Computed values

1. hydroxylated (0001) slab of wurtzite ZnO (bridging OH: 5.6 nm⁻²), surface Zn atom (bonded to 3 O, and to C and Zn of the adsorbate; 1.2 Å below the adsorbate-free surface's top heavy atom) beside intact adsorbed ZnEt2, areal coverage of 0.92 per square nanometer: r2SCAN+rVV10 (remark: the slab has an unscreened polarization field; at best metastable, as a reacted form is lower; a bond of the surface opens) d_min(Zn–O) 1.98 Å, Zn-O bond length (max) 1.99 Å, zinc–carbon bond distance to the adsorbate 2.25 Å, Zn–Zn bond length to the adsorbate 2.60 Å